Calculated properties

r2SCAN with a full core hole gives an O atom (neighbours Zn at 1.91 Å (which has 4 O), Zn at 2.04 Å (5 O), In at 2.11 Å (5 O), In at 2.24 Å (6 O)) in amorphous In-Ga-Zn-O (In:Ga:Zn = 3:1:1) (undefected host, quenched structure no. 8, broadening width 1 eV, energies corrected to reproduce the experimental peak in ZnO) (remark: such values missed their lab check; a learned potential made the glass) an onset of the O K-edge absorption (where the cross-section reaches 0.25 Mb) of 532.04 eV, a centroid of the O K-edge absorption (over 528 to 548 eV) of 538.62 eV, a peak energy of the O K-edge absorption (1st of 3 peaks) of 533.9 eV, a peak energy of the O K-edge absorption (2nd of 3 peaks) of 540.5 eV and a peak energy of the O K-edge absorption (3rd of 3 peaks) of 545.6 eV.
r2SCAN with half a core hole predicts that an O atom (neighbours Zn at 2.02 Å (which has 5 O), Zn at 2.06 Å (4 O), In at 2.17 Å (5 O), In at 2.22 Å (6 O)) in low-density amorphous InGaZnO4 (5.53 g/cm³) (undefected host, quenched structure no. 6, broadening width 1 eV, energies corrected to reproduce the experimental peak in ZnO) (remark: such values missed their lab check; a learned potential made the glass) has an onset of the O K-edge absorption (where the cross-section reaches 0.25 Mb) of 531.62 eV, a centroid of the O K-edge absorption (over 528 to 548 eV) of 538.28 eV, a peak energy of the O K-edge absorption (1st of 3 peaks) of 534.2 eV, a peak energy of the O K-edge absorption (2nd of 3 peaks) of 538.0 eV and a peak energy of the O K-edge absorption (3rd of 3 peaks) of 541.4 eV.
LAK with a full core hole on r2SCAN geometries predicts that an O atom (neighbours Ga at 1.83 Å (which has 4 O), Ga at 1.92 Å (4 O), Ga at 1.96 Å (3 O); 3.3 Å from the defect) at an O vacancy (charge 0; the missing O was bonded to 3 In and 1 Ga; nearest metals Ga at 1.6 Å, In at 2.1 Å, In at 2.6 Å, In at 2.6 Å and Ga at 3.6 Å) in amorphous In-Ga oxide (In:Ga = 1:1) (1 eV broadening, energy scale calibrated to ZnO's measured peak) (remark: such values missed their lab check; a learned potential made the glass) has an onset of the O K-edge absorption (where the cross-section reaches 0.25 Mb) of 532.64 eV, a centroid of the O K-edge absorption (over 528 to 548 eV) of 538.53 eV, a peak energy of the O K-edge absorption (1st of 2 peaks) of 534.4 eV and a peak energy of the O K-edge absorption (2nd of 2 peaks) of 537.2 eV.
r2SCAN with half a core hole predicts that an O atom (neighbours Ga at 1.86 Å (which has 4 O), Ga at 1.97 Å (5 O), In at 2.06 Å (5 O)) in amorphous In-Ga-Zn oxide (In:Ga:Zn = 1:4:1) (defect-free, quenched sample 3, 1 eV broadening, energy scale calibrated to ZnO's measured peak) (remark: such values missed their lab check; a learned potential made the glass) has an onset of the O K-edge absorption (where the cross-section reaches 0.25 Mb) of 532.19 eV, a centroid of the O K-edge absorption (over 528 to 548 eV) of 539.12 eV and a peak energy of the O K-edge absorption (the only peak) of 536.4 eV.
LAK with a full core hole on r2SCAN geometries gives an O atom (neighbours Ga at 1.94 Å (which has 5 O), In at 2.05 Å (4 O), In at 2.17 Å (6 O), In at 2.34 Å (6 O)) in amorphous In-Ga-Zn oxide (In:Ga:Zn = 2:2:1) (defect-free, quenched sample 7, 1 eV broadening, energy scale calibrated to ZnO's measured peak) (remark: such values missed their lab check; a learned potential made the glass) an onset of the O K-edge absorption (where the cross-section reaches 0.25 Mb) of 531.62 eV, a centroid of the O K-edge absorption (over 528 to 548 eV) of 538.40 eV, a peak energy of the O K-edge absorption (1st of 2 peaks) of 534.2 eV and a peak energy of the O K-edge absorption (2nd of 2 peaks) of 538.0 eV.
LAK with a full core hole on r2SCAN geometries predicts that the O atom (of those within 4 Å) whose 1s level changes most at an O vacancy (charge +2) in amorphous In-Ga-Zn oxide (In:Ga:Zn = 3:2:1) (remark: such values missed their lab check; a learned potential made the glass; some sites aren't minima in HSE06; some sites include a lasting rearrangement of the glass) has an onset of the O K-edge absorption (where the cross-section reaches 0.25 Mb, with 1 eV broadening, calibrated to ZnO's measured peak, mean over 36 sites) of 531.72 eV, an onset of the O K-edge absorption (where the cross-section reaches 0.25 Mb, with 1 eV broadening, calibrated to ZnO's measured peak, lowest of 36 sites) of 530.28 eV, an onset of the O K-edge absorption (where the cross-section reaches 0.25 Mb, with 1 eV broadening, calibrated to ZnO's measured peak, highest of 36 sites) of 532.92 eV, a scatter (1σ) of the onset of the O K-edge absorption (over 36 sites) of 0.65 eV, an onset of the O K-edge absorption (where the cross-section reaches 0.25 Mb, with 1 eV broadening, calibrated to ZnO's measured peak, mean over the 4 sites where it's bonded to 2 In and 1 Ga) of 531.58 eV and an onset of the O K-edge absorption (where the cross-section reaches 0.25 Mb, with 1 eV broadening, calibrated to ZnO's measured peak, mean over the 5 sites where it's bonded to 2 In, 1 Ga and 1 Zn) of 531.94 eV.
r2SCAN with a full core hole predicts that an O atom (neighbours Ga at 1.87 Å (which has 4 O), Zn at 1.96 Å (4 O), Zn at 2.03 Å (4 O), Zn at 2.12 Å (4 O); 2.69 Å from the defect) at an O vacancy (charge +2; the missing O was bonded to 1 Ga and 2 Zn; nearest metals Zn at 2.3 Å, Zn at 2.6 Å, Ga at 2.9 Å, Zn at 3.1 Å and Zn at 3.1 Å) in amorphous Ga-Zn oxide (Ga:Zn = 1:2) (1 eV broadening, energy scale calibrated to ZnO's measured peak) (remark: such values missed their lab check; a learned potential made the glass) has an onset of the O K-edge absorption (where the cross-section reaches 0.25 Mb) of 532.78 eV, a centroid of the O K-edge absorption (over 528 to 548 eV) of 538.43 eV, a peak energy of the O K-edge absorption (1st of 2 peaks) of 535.9 eV and a peak energy of the O K-edge absorption (2nd of 2 peaks) of 543.9 eV.
LAK with a full core hole on r2SCAN geometries predicts that an O atom (neighbours Ga at 1.90 Å (which has 5 O), Ga at 2.01 Å (5 O), In at 2.17 Å (6 O), Ga at 2.19 Å (5 O); 2.4 Å from the defect) at an O vacancy (charge +2; the missing O was bonded to 1 In and 2 Ga; nearest metals In at 2.1 Å, Ga at 2.3 Å, Ga at 2.5 Å, Ga at 2.6 Å and Ga at 3.5 Å) in amorphous In-Ga-Zn-O (In:Ga:Zn = 2:3:1) (smeared by 1 eV, energy axis anchored to the peak position measured for ZnO) (remark: such values missed their lab check; a learned potential made the glass) has an onset of the O K-edge absorption (where the cross-section reaches 0.25 Mb) of 532.28 eV, a centroid of the O K-edge absorption (over 528 to 548 eV) of 538.72 eV, a peak energy of the O K-edge absorption (1st of 2 peaks) of 534.8 eV and a peak energy of the O K-edge absorption (2nd of 2 peaks) of 540.9 eV.
r2SCAN with a full core hole predicts that an O atom (of a hydroxyl; neighbours Ga at 1.89 Å (which has 5 O), Ga at 2.05 Å (5 O); H at 1.001 Å; 1.0 Å from the defect) at interstitial H (charge +1; as a hydroxyl; nearest metals Ga at 2.4 Å, Ga at 2.4 Å, Zn at 2.6 Å, Zn at 2.7 Å and In at 2.8 Å) in amorphous In-Ga-Zn-O (In:Ga:Zn = 1:2:1) (smeared by 1 eV, energy axis anchored to the peak position measured for ZnO) (remark: such values missed their lab check; a learned potential made the glass) has an onset of the O K-edge absorption (where the cross-section reaches 0.25 Mb) of 533.77 eV, a centroid of the O K-edge absorption (over 528 to 548 eV) of 539.44 eV, a peak energy of the O K-edge absorption (1st of 2 peaks) of 535.6 eV and a peak energy of the O K-edge absorption (2nd of 2 peaks) of 539.4 eV.
r2SCAN with half a core hole gives a random O atom in amorphous In-Ga oxide (In:Ga = 3:1) (defect-free) (remark: such values missed their lab check; a learned potential made the glass) an onset of the O K-edge absorption (where the cross-section reaches 0.25 Mb, with 1 eV broadening, calibrated to ZnO's measured peak, mean over 64 sites) of 531.79 eV, an onset of the O K-edge absorption (where the cross-section reaches 0.25 Mb, with 1 eV broadening, calibrated to ZnO's measured peak, lowest of 64 sites) of 530.86 eV, an onset of the O K-edge absorption (where the cross-section reaches 0.25 Mb, with 1 eV broadening, calibrated to ZnO's measured peak, highest of 64 sites) of 532.90 eV, a scatter (1σ) of the onset of the O K-edge absorption (over 64 sites) of 0.46 eV, an onset of the O K-edge absorption (where the cross-section reaches 0.25 Mb, with 1 eV broadening, calibrated to ZnO's measured peak, mean over the 12 sites where it's bonded to 2 In and 1 Ga) of 531.71 eV and an onset of the O K-edge absorption (where the cross-section reaches 0.25 Mb, with 1 eV broadening, calibrated to ZnO's measured peak, mean over the 6 sites where it's bonded to 2 In and 2 Ga) of 532.22 eV.
r2SCAN with half a core hole gives an O atom (neighbours Ga at 1.90 Å (which has 4 O), Zn at 1.98 Å (4 O), In at 2.13 Å (5 O); 1.72 Å from the defect) at an O vacancy (charge +2; the missing O was bonded to 3 In and 1 Ga; nearest metals Ga at 2.2 Å, In at 2.3 Å, In at 2.4 Å, In at 2.5 Å and Zn at 3.2 Å) in amorphous In-Ga-Zn oxide (In:Ga:Zn = 3:1:2) (1 eV broadening, energy scale calibrated to ZnO's measured peak) (remark: such values missed their lab check; a learned potential made the glass) an onset of the O K-edge absorption (where the cross-section reaches 0.25 Mb) of 531.99 eV, a centroid of the O K-edge absorption (over 528 to 548 eV) of 538.32 eV, a peak energy of the O K-edge absorption (1st of 4 peaks) of 535.1 eV, a peak energy of the O K-edge absorption (2nd of 4 peaks) of 539.8 eV, a peak energy of the O K-edge absorption (3rd of 4 peaks) of 543.8 eV and a peak energy of the O K-edge absorption (4th of 4 peaks) of 546.0 eV.
r2SCAN with half a core hole predicts that an O atom (neighbours Ga at 1.89 Å (which has 5 O), Ga at 2.07 Å (5 O), In at 2.09 Å (5 O), In at 2.22 Å (6 O); 3.97 Å from the defect) at an O vacancy (charge +2; the missing O was bonded to 2 In and 1 Ga; nearest metals Ga at 2.1 Å, In at 2.4 Å, In at 2.7 Å, Ga at 3.0 Å and Ga at 3.4 Å) in non-crystalline In-Ga oxide of metal composition In:Ga = 1:2 (smeared by 1 eV, energy axis anchored to the peak position measured for ZnO) (remark: such values missed their lab check; a learned potential made the glass) has an onset of the O K-edge absorption (where the cross-section reaches 0.25 Mb) of 531.65 eV, a centroid of the O K-edge absorption (over 528 to 548 eV) of 539.44 eV, a peak energy of the O K-edge absorption (1st of 3 peaks) of 534.8 eV, a peak energy of the O K-edge absorption (2nd of 3 peaks) of 542.3 eV and a peak energy of the O K-edge absorption (3rd of 3 peaks) of 546.7 eV.
r2SCAN with half a core hole gives an O atom (neighbours Zn at 1.94 Å (which has 4 O), Zn at 1.96 Å (4 O), Zn at 2.00 Å (4 O), In at 2.20 Å (6 O)) in non-crystalline In-Zn oxide of metal composition In:Zn = 1:5 (undefected host, quenched structure no. 1, broadening width 1 eV, energies corrected to reproduce the experimental peak in ZnO) (remark: such values missed their lab check; a learned potential made the glass) an onset of the O K-edge absorption (where the cross-section reaches 0.25 Mb) of 532.25 eV, a centroid of the O K-edge absorption (over 528 to 548 eV) of 538.60 eV, a peak energy of the O K-edge absorption (1st of 3 peaks) of 536.6 eV, a peak energy of the O K-edge absorption (2nd of 3 peaks) of 538.8 eV and a peak energy of the O K-edge absorption (3rd of 3 peaks) of 544.0 eV.
LAK with a full core hole on r2SCAN geometries predicts that an O atom (of a hydroxyl; neighbours Zn at 2.04 Å (which has 4 O), Zn at 2.08 Å (4 O), Zn at 2.15 Å (4 O); H at 0.983 Å; 0.98 Å from the defect) at interstitial H (charge +1; as a hydroxyl; nearest metals Zn at 2.4 Å, Zn at 2.5 Å, Zn at 2.5 Å, Ga at 3.0 Å and Zn at 3.0 Å) in amorphous Ga-Zn oxide (Ga:Zn = 1:1) (1 eV broadening, energy scale calibrated to ZnO's measured peak) (remark: such values missed their lab check; a learned potential made the glass) has an onset of the O K-edge absorption (where the cross-section reaches 0.25 Mb) of 533.85 eV, a centroid of the O K-edge absorption (over 528 to 548 eV) of 539.02 eV and a peak energy of the O K-edge absorption (the only peak) of 537.0 eV.
r2SCAN with half a core hole predicts that an O atom (neighbours Zn at 2.00 Å (which has 4 O), Zn at 2.03 Å (5 O), In at 2.13 Å (5 O), In at 2.19 Å (5 O)) in non-crystalline In-Zn oxide of metal composition In:Zn = 1:2 (undefected host, quenched structure no. 3, broadening width 1 eV, energies corrected to reproduce the experimental peak in ZnO) (remark: such values missed their lab check; a learned potential made the glass) has an onset of the O K-edge absorption (where the cross-section reaches 0.25 Mb) of 531.37 eV, a centroid of the O K-edge absorption (over 528 to 548 eV) of 538.81 eV, a peak energy of the O K-edge absorption (1st of 3 peaks) of 533.5 eV, a peak energy of the O K-edge absorption (2nd of 3 peaks) of 538.8 eV and a peak energy of the O K-edge absorption (3rd of 3 peaks) of 545.8 eV.
r2SCAN with half a core hole gives an O atom (neighbours Ga at 1.87 Å (which has 5 O), Ga at 1.94 Å (5 O), In at 2.08 Å (5 O)) in non-crystalline In-Ga oxide of metal composition In:Ga = 1:5 (undefected host, quenched structure no. 6, broadening width 1 eV, energies corrected to reproduce the experimental peak in ZnO) (remark: such values missed their lab check; a learned potential made the glass) an onset of the O K-edge absorption (where the cross-section reaches 0.25 Mb) of 531.72 eV, a centroid of the O K-edge absorption (over 528 to 548 eV) of 539.28 eV, a peak energy of the O K-edge absorption (1st of 4 peaks) of 533.5 eV, a peak energy of the O K-edge absorption (2nd of 4 peaks) of 536.9 eV, a peak energy of the O K-edge absorption (3rd of 4 peaks) of 538.9 eV and a peak energy of the O K-edge absorption (4th of 4 peaks) of 541.0 eV.
LAK with a full core hole on r2SCAN geometries predicts that the mean spectrum of 8 random O atoms in non-crystalline Ga-Zn oxide of metal composition Ga:Zn = 1:5 (undefected host, quenched structure no. 3, broadening width 1 eV, energies corrected to reproduce the experimental peak in ZnO) (remark: such values missed their lab check; a learned potential made the glass) has an onset of the O K-edge absorption (where the cross-section reaches 0.25 Mb) of 532.18 eV, a centroid of the O K-edge absorption (over 528 to 548 eV) of 538.60 eV and a peak energy of the O K-edge absorption (the only peak) of 534.4 eV.
LAK with a full core hole on r2SCAN geometries predicts that an O atom (of a hydroxyl; neighbours In at 2.19 Å (which has 6 O), In at 2.34 Å (6 O), In at 2.49 Å (6 O); H at 0.979 Å; 0.98 Å from the defect) at interstitial H (charge +1; as a hydroxyl; nearest metals In at 2.5 Å, In at 2.7 Å, In at 2.7 Å, In at 2.8 Å and In at 2.9 Å) in non-crystalline In-Ga oxide of metal composition In:Ga = 2:1 (smeared by 1 eV, energy axis anchored to the peak position measured for ZnO) (remark: such values missed their lab check; a learned potential made the glass) has an onset of the O K-edge absorption (where the cross-section reaches 0.25 Mb) of 532.87 eV, a centroid of the O K-edge absorption (over 528 to 548 eV) of 539.17 eV, a peak energy of the O K-edge absorption (1st of 3 peaks) of 534.5 eV, a peak energy of the O K-edge absorption (2nd of 3 peaks) of 536.2 eV and a peak energy of the O K-edge absorption (3rd of 3 peaks) of 538.6 eV.
r2SCAN with half a core hole predicts that an O atom (neighbours In at 2.17 Å (which has 5 O), In at 2.18 Å (6 O), In at 2.25 Å (6 O), In at 2.31 Å (7 O)) in amorphous-phase In2O3 (undefected host, quenched structure no. 6, broadening width 1 eV, energies corrected to reproduce the experimental peak in ZnO) (remark: such values missed their lab check; a learned potential made the glass) has an onset of the O K-edge absorption (where the cross-section reaches 0.25 Mb) of 531.30 eV, a centroid of the O K-edge absorption (over 528 to 548 eV) of 538.30 eV, a peak energy of the O K-edge absorption (1st of 3 peaks) of 533.4 eV, a peak energy of the O K-edge absorption (2nd of 3 peaks) of 539.4 eV and a peak energy of the O K-edge absorption (3rd of 3 peaks) of 547.0 eV.
r2SCAN with half a core hole predicts that an O atom (neighbours Zn at 1.89 Å (which has 3 O), Zn at 1.99 Å (4 O), Zn at 2.10 Å (6 O), In at 2.19 Å (6 O); 2.65 Å from the defect) at an O vacancy (charge 0; the missing O was bonded to 1 In and 3 Zn; nearest metals In at 1.9 Å, Zn at 2.0 Å, Zn at 2.3 Å, Zn at 2.4 Å and In at 2.9 Å) in non-crystalline In-Zn oxide of metal composition In:Zn = 1:1 (smeared by 1 eV, energy axis anchored to the peak position measured for ZnO) (remark: such values missed their lab check; a learned potential made the glass; it may ionize in a larger cell) has an onset of the O K-edge absorption (where the cross-section reaches 0.25 Mb) of 531.43 eV, a centroid of the O K-edge absorption (over 528 to 548 eV) of 538.79 eV, a peak energy of the O K-edge absorption (1st of 3 peaks) of 535.2 eV, a peak energy of the O K-edge absorption (2nd of 3 peaks) of 538.1 eV and a peak energy of the O K-edge absorption (3rd of 3 peaks) of 541.7 eV.
r2SCAN with half a core hole gives an O atom (neighbours In at 2.17 Å (which has 5 O), In at 2.18 Å (4 O), In at 2.26 Å (6 O), In at 2.30 Å (6 O); 3.77 Å from the defect) at an O vacancy (charge 0; the missing O was bonded to 2 In and 1 Zn; nearest metals In at 1.5 Å, In at 1.9 Å, Zn at 2.1 Å, Zn at 3.6 Å and In at 3.6 Å) in non-crystalline In-Zn oxide of metal composition In:Zn = 2:1 (smeared by 1 eV, energy axis anchored to the peak position measured for ZnO) (remark: such values missed their lab check; a learned potential made the glass; includes a lasting rearrangement of the glass) an onset of the O K-edge absorption (where the cross-section reaches 0.25 Mb) of 531.21 eV, a centroid of the O K-edge absorption (over 528 to 548 eV) of 537.96 eV, a peak energy of the O K-edge absorption (1st of 2 peaks) of 533.3 eV and a peak energy of the O K-edge absorption (2nd of 2 peaks) of 538.7 eV.
r2SCAN with half a core hole gives an O atom (neighbours In at 2.07 Å (which has 5 O), In at 2.12 Å (6 O), In at 2.14 Å (6 O)) in amorphous In-Ga-Zn-O (In:Ga:Zn = 10:1:1) (undefected host, quenched structure no. 7, broadening width 1 eV, energies corrected to reproduce the experimental peak in ZnO) (remark: such values missed their lab check; a learned potential made the glass) an onset of the O K-edge absorption (where the cross-section reaches 0.25 Mb) of 531.05 eV, a centroid of the O K-edge absorption (over 528 to 548 eV) of 538.40 eV, a peak energy of the O K-edge absorption (1st of 4 peaks) of 533.9 eV, a peak energy of the O K-edge absorption (2nd of 4 peaks) of 535.7 eV, a peak energy of the O K-edge absorption (3rd of 4 peaks) of 538.5 eV and a peak energy of the O K-edge absorption (4th of 4 peaks) of 546.4 eV.
LAK with a full core hole on r2SCAN geometries gives an O atom (neighbours Ga at 1.83 Å (which has 4 O), Ga at 1.91 Å (5 O), In at 2.07 Å (6 O)) in amorphous In-Ga-Zn-O (In:Ga:Zn = 2:1:1) (undefected host, quenched structure no. 6, broadening width 1 eV, energies corrected to reproduce the experimental peak in ZnO) (remark: such values missed their lab check; a learned potential made the glass) an onset of the O K-edge absorption (where the cross-section reaches 0.25 Mb) of 532.42 eV, a centroid of the O K-edge absorption (over 528 to 548 eV) of 538.80 eV, a peak energy of the O K-edge absorption (1st of 2 peaks) of 534.6 eV and a peak energy of the O K-edge absorption (2nd of 2 peaks) of 540.1 eV.
r2SCAN with a full core hole predicts that an O atom (neighbours Ga at 1.84 Å (which has 4 O), Ga at 1.85 Å (4 O), Zn at 2.10 Å (4 O)) in non-crystalline Ga-Zn oxide of metal composition Ga:Zn = 5:1 (undefected host, quenched structure no. 2, broadening width 1 eV, energies corrected to reproduce the experimental peak in ZnO) (remark: such values missed their lab check; a learned potential made the glass) has an onset of the O K-edge absorption (where the cross-section reaches 0.25 Mb) of 532.60 eV, a centroid of the O K-edge absorption (over 528 to 548 eV) of 538.61 eV, a peak energy of the O K-edge absorption (1st of 3 peaks) of 534.3 eV, a peak energy of the O K-edge absorption (2nd of 3 peaks) of 537.1 eV and a peak energy of the O K-edge absorption (3rd of 3 peaks) of 543.6 eV.